LiTiO(PO4) (P-1) by DFT (r2SCAN) -> theoretical energy gap 3.64 eV
TaMoC2 (R-3m), (10-17) surface by r2SCAN+rVV10 -> work function Φ 3.85 eV
NiCuBe$_2$ (Fm-3m) by DFT (PBE) -> atomic volume 9.3 Å³ per atom
ScMo$_2$CN$_2$ (P6$_3$/mmc) by DFT (r2SCAN) -> ΔE$_f$ -0.97 eV/atom
Ti on 2-plane BeTe on GaAs(110) by PBE -> electron barrier height 1.07 eV, log10 of the density of states at midgap 13.50 per eV and cm², work of separation per unit area 0.641 J/m2, Fermi-level pinning factor S 0.33
Lu$_3$AcIr$_4$ (001) surface (P4/mmm) by DFT (r2SCAN) -> E$_{surf}$ 0.74 J/m2
Cs2Cd2O3 (C2/m) by r2SCAN+rVV10 -> crystallographic density D$_x$ 6.12 g/cm3, formation energy ΔE$_{cp}$ relative to the most competing phases 11 meV/atom, E$_{coh}$ per atom 3.12 eV/atom
Sr$_3$Ti$_2$Ta$_2$O$_{12}$ (R32) by hybrid DFT (HSE06) -> theoretical energy gap 3.54 eV
Hf2SiO6 (I41/a) by DFT (r2SCAN) -> magnetic moment 0.00 μ_B/atom
rutile TiO$_2$ (P4$_2$/mnm) by DFT (r2SCAN) -> magnetic moment 0.00 μ_B/atom
CrIr (Pmma), no spin by DFT (r2SCAN) -> crystallographic density D$_x$ 15.83 g/cm3, E$_{coh}$ per atom 5.40 eV/atom, D(E$_F$) 0.82 per eV per atom
TlGaSi$_3$As$_4$ (001) surface (C2/m) by HSE06, with the vacuum from r2SCAN+rVV10 -> ionization potential from the HSE06 hybrid functional 3.47 eV, HSE06 electron affinity 2.67 eV
4H-SiC:Al ([Al] = 10^20.7 cm⁻³, growth temperature 2200 °C, anion share 0.8) by r2SCAN -> log10 of the hole concentration in cm⁻³ 20.70, acceptor depth 0.160 eV, log10 concentration at the solubility limit (at./cm³) 20.62, thermodynamic supersaturation 0.0782 eV
CsLiBr$_2$ (P4/nmm) by r2SCAN+rVV10 -> theoretical energy gap 4.99 eV
cation-first AlIn$_3$PAs$_3$/AlIn$_3$As$_4$ heterojunction with Ge–Ge pairs at +0.25% substrate strain by HSE06 with PBE spin-orbit shift and PBE potential alignment (remark: positive if it keeps its carrier in the second material) -> ΔE$_v$ 0.400 eV, conduction band offset (CBO) -0.233 eV
KZrSe$_2$ (R-3m) by DFT (r2SCAN) -> ΔE$_f$ -1.57 eV/atom
SrAl$_2$GeO$_6$ (P-1) by DFT (PBEsol) -> atomic volume 11.5 Å³ per atom
ZnGa2Br4 (Fddd) by hybrid DFT (HSE06) -> theoretical minimum direct energy gap 3.57 eV
BiZnO$_2$Cl (Pmmn) by r2SCAN+D4 -> ΔE$_f$ -1.28 eV/atom
BaPtZn (P4/nmm) by DFT (r2SCAN) -> ΔE$_f$ -0.69 eV/atom
La2Fe2Si2C (C2/m) by DFT (r2SCAN) -> crystallographic density D$_x$ 5.92 g/cm3, formation energy ΔE$_{cp}$ relative to the most competing phases -18 meV/atom, E$_{coh}$ per atom 5.39 eV/atom, D(E$_F$) 0.23 per eV per atom
BaLa$_3$ (Pm-3m) by DFT (PBE) -> theoretical energy gap 0.00 eV
NaBaScGe2O7 (P-1) by DFT (PBEsol) -> magnetic moment 0.00 μ_B/atom
BaThPt2 (Pmmn), (001) surface by DFT (r2SCAN) -> E$_{surf}$ 0.24 J/m2